compound  case  functional  remark  result
process Hf(NH2)Br3(a) → Hf(HBr)(NH)Br2(a) at the Hf/N-terminated HfN(100) surface  -  harmonic transition-state theory on optB88-vdW//rev-vdW-DF2  the same calculation in rev-vdW-DF2 missed its lab check on barriers  log10 of the forward rate constant in s⁻¹ at 200 °C -16.7; log10 of the forward rate constant in s⁻¹ at 300 °C -11.2; log10 of the forward rate constant in s⁻¹ at 400 °C -7.3; log10 of the reverse rate coefficient in s⁻¹ at 300 °C 11.0
reaction Rh(hfac)(CO)2* → Rh(hfac)(CO)* + CO* on Rh(111) precovered with 5.7 NH per nm²  1.57 nm² cell, hfac: hexafluoroacetylacetonate  harmonic transition-state theory on r2SCAN+rVV10//rev-vdW-DF2  the same calculation in rev-vdW-DF2 missed its lab check on clean surfaces' barriers; the slab's lower magnetic state isn't used; may be too fast, as any rise to the separated fragments isn't counted  log10 of the forward rate constant in s⁻¹ at 200 °C 9.5; log10 of the forward rate constant in s⁻¹ at 300 °C 10.1; log10 of the forward rate constant in s⁻¹ at 400 °C 10.6; log10(reaction probability per collision from the gas) at 300 °C, site blocking by the layer ignored 0.0
decomposition of chemisorbed or physisorbed CH3CH(CH2)NCHCNC(CH3)CH3 to surface-bound CH3CH(CH)NCHCNC(CH3)CH3 and H on Co/Si-terminated CoSi2(110)  -  harmonic transition-state theory on optB88-vdW//rev-vdW-DF2  the same calculation in rev-vdW-DF2 missed its lab check on barriers  log10 of the forward rate constant in s⁻¹ at 200 °C 8.3; log10 of the forward rate constant in s⁻¹ at 300 °C 9.1; log10 of the forward rate constant in s⁻¹ at 400 °C 9.8; base-10 logarithm of the per-site reverse rate constant in s⁻¹ at 300 °C and unit coverages 9.7
reaction SiH3CH3* → CH3* + SiH3* on Si-terminated MnP-type RhSi(011) (axes b < a < c) precovered with 20.2 Rh per nm²  slab cell with a surface area of 1.58 nm²  harmonic transition-state theory on rev-vdW-DF2  this method missed its lab check on clean surfaces' barriers; it may split as it lands; the path may rise further; only an estimate, as no saddle converged; further bonds break past the saddle  log10 of the forward rate constant in s⁻¹ at 200 °C 12.0; log10 of the forward rate constant in s⁻¹ at 300 °C 12.1; log10 of the forward rate constant in s⁻¹ at 400 °C 12.1